DFT results

* trigonal Mo₂S₃Se (space group P3m1): PBE+D3(BJ) volume 18 Å³ per atom
* tetragonal PbGa (space group I4̄m2): DFT-PBE density 8.697 g/cm³, mean distance to the nearest neighbour 2.973 Å, lattice constant a 5.722 Å, lattice constant c 3.230 Å, mean distance from the Ga site to its 6 nearest neighbours 3.058 Å
* skutterudite iridium triphosphide: DFT-r2SCAN shear modulus (Hill average) 127.6 GPa, Young's modulus (Hill average) 310.8 GPa, elastic constant C11 358.0 GPa, elastic constant C12 96.15 GPa, elastic constant C44 125.4 GPa
* orthorhombic Nb₂AsP (space group Imm2), +1% uniaxial strain along [100]: DFT-PBE (remark: without LO-TO splitting) highest zone-center phonon 363 cm⁻¹
* MgSc6HfO12 (space group C2): DFT-r2SCAN (remark: doubtful: it includes the strain energy of another functional's geometry) formation energy -3.6 eV per atom
* CdSn2Se2Te (space group C2/c), C2 order with 56% unlike pairs: DFT-PBEsol formation energy -0.4 eV per atom
* cubic perovskite lead(II) zirconate: DFT-PBEsol (remark: doubtful) hole mass (harmonic mean over directions) 1.613 m_e
* AgP₂BiSe₆, sheet, +1.5% biaxial strain in its plane: revPBE+D3(BJ) electron effective mass 0.23 electron masses